Computed values

- TiGa2 (I41/amd): r²SCAN+rVV10 calculated band gap 0.00 eV